Computed values

| Crystal | Theory | Remark | Activation barrier from the separately adsorbed reactants [eV] |
|---|---|---|---|
| conversion of adsorbed C$_2$H$_2$ and adsorbed oxygen into adsorbed CHC and adsorbed OH on Ru(0001) | RPBE//rev-vdW-DF2 | - | 1.84 |
| the reaction MoHOF3* + H* → MoOF3* + H2* on Mo(110) | r²SCAN+rVV10//rev-vdW-DF2 | the same calculation in rev-vdW-DF2 missed its lab check; only an estimate, as no saddle converged | 0.94 |